Zr₂Be₃O₇ [P-42₁m, no. 113]
functional: r²SCAN
density: 4.84 g/cc
energy relative to competing phases: 111 meV per atom
crystal binding energy relative to isolated atoms: 6.80 eV/atom

IrNiBa₂O₆ [P-6m2, no. 187]
functional: r2SCAN+U
density: 7.35 g/cc
energy relative to competing phases: 86 meV per atom

Pd₃Se [Cmcm, no. 63]
functional: r²SCAN
density: 9.93 g/cc
energy relative to competing phases: 20 meV per atom
crystal binding energy relative to isolated atoms: 3.90 eV/atom
density of states at the Fermi level: 0.26 per eV per atom

Mo₄OsHfCa₁₈O₃₆ [P-3, no. 147]
functional: r²SCAN
density: 4.07 g/cc
energy relative to competing phases: 13 meV per atom
crystal binding energy relative to isolated atoms: 5.83 eV/atom

Hf₃U₄P₈ [R-3m, no. 166]
functional: r²SCAN
density: 8.96 g/cc
crystal binding energy relative to isolated atoms: 5.79 eV/atom
density of states at the Fermi level: 0.365 per eV per atom

Mo₃Ir₂O₁₂ [P2₁3, no. 198]
functional: r2SCAN+U
density: 4.82 g/cc
energy relative to competing phases: 72 meV per atom

AlCu₅PtRbAs₂ [P3m1, no. 156]
functional: r²SCAN
density: 7.24 g/cc
energy relative to competing phases: 96 meV per atom
crystal binding energy relative to isolated atoms: 3.80 eV/atom
density of states at the Fermi level: 0.20 per eV per atom

Sc3Hf2N5 [C2/m]
functional: r²SCAN
density: 8.16 g/cc
energy relative to competing phases: -2 meV per atom
crystal binding energy relative to isolated atoms: 7.02 eV/atom
density of states at the Fermi level: 0.20 per eV per atom